First-principles data

Within r2SCAN+D3(BJ), the (100) face of Al₄RhRu₃ (space group I4/mmm) (thickness t = 8.4 Å) is found to have a work function Φ of 4.8 eV.
Within HSE06 hybrid DFT, the (100) surface of Hf2Rh2Au (space group P4/mbm) (11.0 Å film) is found to have a work function Φ of 3.7 eV.
Within r2SCAN meta-GGA, a neutral Ac vacancy in a sheet of Ac2SiBr2 (35-atom cell) (remark: doubtful) is found to have a work function Φ of 4.7 eV.
A sheet of La2SeSTe4 (space group Amm2) (2 layers) was studied in rVV10 (remark: doubtful: the differences between the cells may be largely numerical noise or rounding), where its work function Φ equals 5.1 eV.
Within r2SCAN meta-GGA, a (101)-oriented film of Au₄Rh (parent-cubic {531} orientation, thickness of about 10 Å, with replacement of the outermost gold by platinum) is found to have a work function Φ of 5.5 eV.
Within r2SCAN+D3(BJ), the (100) face of Ga₂InPtLa (space group P4/nmm) (thickness t = 6.6 Å) is found to have a work function Φ of 4.0 eV.
Within r2SCAN meta-GGA, the (110) face of NbTi₂C₂N (space group I4mm) (thickness t = 13.0 Å) is found to have a work function Φ of 3.5 eV.
Within r2SCAN meta-GGA, the (110) surface of AlY (space group Pm-3m) (12.6 Å film) is found to have a work function Φ of 3.5 eV.